| crystal | space group | method | remark | formation energy [eV/atom] |
|---|---|---|---|---|
| CrMn2Br6 | C2/m, monoclinic | DFT (LDA) | doubtful: it includes the strain energy of another functional's geometry | -0.90 |
| C2H8CdI2N4Te2 | P21/c | SevenNet-l3i5+D3(BJ) (machine-learned potential) | - | -0.27 |
| Li5Co2S4Br | Imm2 | DFT-PBEsol | - | -0.98 |
| SrY2Cl8 | P4/mmm, tetragonal | DFT (LDA) | doubtful: it includes the strain energy of another functional's geometry | -2.50 |
| SrBa2As2 | P-3m1, trigonal | DFT (LDA) | - | -1.10 |
| Ba2PtO2F2 | I4/mmm | SCAN+rVV10 | doubtful: it includes the strain energy of another functional's geometry | -2.81 |
| LiLa2AgO2Se2 | P-4m2, tetragonal | DFT-r2SCAN | - | -2.49 |
| Mg4SSe2Te | C222, orthorhombic | DFT-PBEsol | - | -1.15 |